Crystal & Space group & System & Theory & Remark & Result & observed \\
\hline
(100)-oriented monoclinic Cu6Ni surface & No. 12 & thickness t = 8.4 Å & DFT (LDA) & doubtful: the k-mesh, or the interpolation on it, may be too coarse & density of states within about 0.2 eV of the Fermi level 0.442 states/eV per atom & - \\
(110)-oriented zinc-blende SiGe surface & - & H-terminated 7.9 Å slab & DFT (PBE) & - & ionization potential 4.66 eV & - \\
cotunnite-type barium fluoride & - & - & SevenNet-0 (machine-learned potential) & - & energy of formation -3.83 eV per atom & BaF2 (Fm-3m): formation enthalpy = -286 kcal/mol (298 K) \\
(11-20)-oriented trigonal ZnCdCaSb2 surface & No. 156 & thickness t = 9.1 Å & DFT (PBEsol) & - & electron affinity 3.38 eV & - \\
L12 Fe3Ni & Pm-3m & (111) surface, 8.0 Å film & WC & - & net moment 2.10 μB per atom & - \\
monoclinic In5P2As3 & No. 5 & - & DFT (PBEsol) & - & lattice constant a 13.40 Å; lattice constant b 6.022 Å; lattice constant c 9.479 Å; density 5.273 g/cm³; mean distance to the nearest neighbour 2.577 Å; mean distance from P to its 4 nearest neighbours 2.556 Å & - \\
ScInN2 & P4/mmm & (110) surface, 9.1 Å film & hybrid DFT (HSE06) & - & ionization potential 4.26 eV & - \\
monoclinic InAl3Sr2S8 & No. 6 & - & DFT (PBE) & - & mean distance from In to its 4 nearest neighbours 2.486 Å; mean distance from Al to its 4 nearest neighbours 2.287 Å & - \\